optB88-vdW on rev-vdW-DF2 geometries run on bare m-HfO2(-111) surface, ordered monolayer of the thiol C12H10S (R-SH → RS* + H*, R = biphenyl-4-yl, H* on a surface anion), 2.29 molecules/nm², 1 per cell (remark: this kind of calculation missed its lab check; such changes were mostly too negative) finished: change in work function on coating (the step in the vacuum level, with no band bending) = -0.66 eV
r²SCAN+rVV10 on rev-vdW-DF2 geometries run on pristine α-Al2O3(0001), ordered monolayer of the thiol C6HF5S (R-SH → RS* + H*, R = pentafluorophenyl, H* on a surface anion), 3.41 molecules/nm², 2 per cell (remark: this kind of calculation missed its lab check; such changes were mostly too negative) finished: change in work function on coating (the step in the vacuum level, with no band bending) = 1.65 eV
BEEF-vdW on rev-vdW-DF2 geometries run on pristine Mo(110), ordered monolayer of the phosphonic acid C11H25O4P (R-PO(OH)2 → RPO3H* + ½ H2, R = 11-hydroxyundecyl), 4.77 molecules/nm², 1 per cell (remark: this kind of calculation missed its lab check; such changes were mostly too negative) finished: change in work function on coating = -2.14 eV
r²SCAN+rVV10 on rev-vdW-DF2 geometries run on pristine Cu(100), ordered monolayer of the alkyne C14H26 (R-C≡CH → RCC* + ½ H2, R = dodecyl), 4.51 molecules/nm², 2 per cell (remark: this kind of calculation missed its lab check; such changes were mostly too negative) finished: change in work function on coating = -1.79 eV
BEEF-vdW on rev-vdW-DF2 geometries run on bare m-WO3(001) surface, ordered monolayer of the thiol C4H10S (R-SH → RS* + H*, R = butyl, H* on a surface anion), 1.84 molecules/nm², 1 per cell (remark: this kind of calculation missed its lab check; such changes were mostly too negative; protons moved, so the layer isn't quite the equation's product) finished: change in work function on coating (the step in the vacuum level, with no band bending) = -1.32 eV
optB88-vdW on rev-vdW-DF2 geometries run on pristine Ta(110), ordered monolayer of the phosphonic acid C4H11O3P (R-PO(OH)2 → RPO3H* + ½ H2, R = butyl), 3.72 molecules/nm², 2 per cell (remark: this kind of calculation missed its lab check; such changes were mostly too negative; noisy by about 0.05 eV) finished: change in work function on coating = -2.37 eV
rev-vdW-DF2 run on bare Cu2O(111), ordered monolayer of the thiol C11H24S (R-SH → RS* + H*, R = undecyl, H* on a surface anion), 4.84 molecules per nm², 3 per cell (remark: this kind of calculation missed its lab check; such changes were mostly too negative; a non-stoichiometric surface may be more stable; the molecules pull a cation off the surface, and may etch it) finished: change in work function on coating (the step in the vacuum level, with no band bending) = -1.63 eV
BEEF-vdW on rev-vdW-DF2 geometries run on Si(111), with one H on each top Si atom, ordered monolayer of the alkyne C20H38 (Si-H* + R-C≡CH → Si-CH=CHR*, R = octadecyl), 3.91 molecules per nm², 2 per cell (remark: this kind of calculation missed its lab check; such changes were mostly too negative) finished: change in work function on coating (the step in the vacuum level, with no band bending) = -0.98 eV
BEEF-vdW on rev-vdW-DF2 geometries run on bare anatase TiO2(101), ordered monolayer of the carboxylic acid C13H26O2 (R-COOH → RCOO* + H*, R = dodecyl, H* on a surface anion), 3.45 molecules per nm², 2 per cell (remark: this kind of calculation missed its lab check; such changes were mostly too negative) finished: change in work function on coating (the step in the vacuum level, with no band bending) = -1.07 eV
optB88-vdW on rev-vdW-DF2 geometries run on pristine Ru(0001), ordered monolayer of the thiol C12H10S (R-SH → RS* + ½ H2, R = biphenyl-4-yl), 3.97 molecules/nm², 2 per cell (remark: this kind of calculation missed its lab check; such changes were mostly too negative; noisy by about 0.05 eV) finished: change in work function on coating = -1.81 eV
rev-vdW-DF2 run on bare m-ZrO2(-111) surface, ordered monolayer of the carboxylic acid C13H26O2 (R-COOH → RCOO* + H*, R = dodecyl, H* on a surface anion), 4.51 molecules/nm², 2 per cell (remark: this kind of calculation missed its lab check; such changes were mostly too negative) finished: change in work function on coating (the step in the vacuum level, with no band bending) = -1.31 eV
r²SCAN+rVV10 on rev-vdW-DF2 geometries run on pristine W(110), ordered monolayer of the thiol C11H22S (R-SH → RS* + ½ H2, R = undec-10-enyl), 4.04 molecules/nm², 2 per cell (remark: this kind of calculation missed its lab check; such changes were mostly too negative) finished: change in work function on coating = -1.87 eV